DFT results

Compound & Case & Method & Remark & Result \\
\hline
Si0.5Ge0.5(100) surface with OH bound to the Si atom and H to the Ge atom of each dimer, on alternating sides of the row & O atom (in CO2; bonded to C, and to Si of the surface) of reacted CO2 (inserted into a surface Ge-Si bond), adsorbed at an areal density of 0.82/nm² & r2SCAN+rVV10 & one random arrangement of the alloy; other products may be lower & interatomic distance between bonded O and C atoms 1.35 Å; O–Si bond length to the surface 1.68 Å; vertical distance above the highest heavy atom of the adsorbate-free surface -0.4 Å \\
gaseous TaCl4(dmae) & name: tetrachloro(2-dimethylaminoethoxo)tantalum & PBE0-D3(BJ)//ωB97X-D3(BJ) & not checked against measurements & first vertical ionization energy 9.81 eV; adiabatic IP 9.17 eV; electron affinity (vertical) 1.51 eV; EA (adiabatic) 1.82 eV; anion vertical detachment energy 2.10 eV \\
a-ZrO2-coated a-SiO2 & Zr atom (bonded to 8 O at 2.04 to 2.53 Å; 2.1 Å into the amorphous ZrO2 from the interface) in a stack & HSE06 ΔSCF & atoms' shifts narrowly missed their lab check; one small model of the interface & ΔEB(Zr 3d) referenced to the average line position inside the a-ZrO2 layer 0.33 eV \\
AlN & Cl(N) defect, charge +1, spin 1/2, about Cs symmetry, nucleus: Al with 4 N at 1.87 to 1.90 Å, 3.32 Å from the atom with the most spin & DD-PBE0 on HSE06 geometries & - & aluminum-27 nuclear quadrupole coupling eQV_zz/h -1.87 MHz; atomic spin population (Voronoi partitioning) 0.011 electrons \\
SiF3 adsorbed on Co/Si-terminated CoSi(100) & - & rev-vdW-DF2 & this method missed its lab check & E_form (ref. HF(g), SiH4(g), H2(g)) -4.89 eV \\
O vacancy near the amorphous Al2O3/amorphous In3GaZn2O8 interface & 2.2 Å into the a-Al2O3 from interface 1 & HISS & one site in one model; shallow levels aren't counted; a nearby site is lower; a lower state of another sort isn't counted; a lower structure may be missing & stable charge state across the a-In3GaZn2O8 band gap 2 e \\
C14 Laves phase ScRe2 & cell and coordinates from the r²SCAN meta-GGA & r2SCAN + Boltzmann transport with a constant mean free path & not checked against measurements & transverse orbital magnetoresistance Δρ/ρ at Bλ = 100 T nm (averaged over three axes) 1.7 %; transverse orbital magnetoresistance Δρ/ρ at Bλ = 1000 T nm (averaged over three axes) 43 %; longitudinal Lorentz-force magnetoresistance Δρ/ρ0 (three-axis mean, B × mean free path = 100 T nm) 0.61 %; longitudinal Lorentz-force magnetoresistance Δρ/ρ0 (three-axis mean, B × mean free path = 1000 T nm) 10 % \\
adsorbate-free Ru(0001) & band of the B-F stretch of F bonded to B and Ru (one mode per cell) at the reacting site before the step F* + BF2* → BF3 (earlier: BF3 dissociates at its bond to F), cell area 1.0 nm² & rev-vdW-DF2 & not checked against measurements & IR band intensity per simulation cell (electric field along the surface normal) 44 km/mol \\